Computed values

GW (G0W0 from r²SCAN) run on Ba4TeSeS2 (P2/m) finished: calculated lowest direct bandgap = 3.27 eV, QP weight at the VBM = 0.78, quasiparticle renormalization factor Z at the CBM = 0.81, calculated band-gap energy (incl. SOC) = 3.11 eV, calculated spin-orbit-corrected direct band-gap energy = 3.11 eV
r²SCAN run on NbAuGa2 (P4/mmm) finished: bare Drude plasma energy = 4.92 eV, minimum unscreened ħω_p over polarizations = 4.79 eV, energy of the lowest plasmon mode = 15.46 eV, opaque-surface solar absorptance α_sol = 49 %, visible transmittance T_vis at a film thickness of 10 nm = 25 %, hyperbolic window width = 0.00 eV